Computed values

We ran N12 on AuTaO3 (space group R-3c) and found that its theoretical band gap is 1.0 eV. When RbVBr3 (space group P63/mmc) is calculated with DFT-LDA (remark: not the ground state; doubtful: it includes the strain energy of another functional's geometry), the energy of formation is -1.5 eV/atom. We ran r2SCAN meta-GGA on tetragonal lutetium platinum oxide (Lu$_{2}$PtO$_{2}$) (space group #139) (cell parameters taken from La$_{2}$PtO$_{2}$) and found that its density of states within about 0.2 eV of the Fermi level is 0.070 states/eV per atom. When tetragonal Pb$_{3}$SnSeTe$_{3}$ (space group #123) ((001) in-plane biaxial strain of +3%, no out-of-plane cell relaxation) is calculated with DFT-LDA (remark: without LO-TO splitting), the top optical phonon is 125 cm-1.